MS2 run on GaMoNi2 (#123) finished: calculated band gap E_g = 0.00 eV
r²SCAN run on Fe2Ni3Cu (P4/mmm), +1.5% biaxial strain in the (110) plane finished: calculated band gap E_g = 0.00 eV
PBEsol+D3(BJ) run on S7Sb2 (#2), -3% biaxial strain in the (001) plane finished: calculated band gap E_g = 0.92 eV
HSE run on Au3In2Ni4 (#12), +1% biaxial strain in the (001) plane finished: calculated band gap E_g = 0.00 eV
HSE12s run on CoNiSi2Zr2 (#12), +0.75% uniaxial strain along [100] finished: calculated band gap E_g = 0.00 eV
vdW-DF3-opt2 run on Ca2O5Ti2 (#123), on the lattice of Sr2Ti2O5 finished: calculated band gap E_g = 0.00 eV
WC run on CuH (P63mc), +2.4% biaxial strain in the (0001) plane finished: calculated band gap E_g = 0.41 eV
HSE run on Pd6PTe2 (I4mm) finished: calculated band gap E_g = 0.00 eV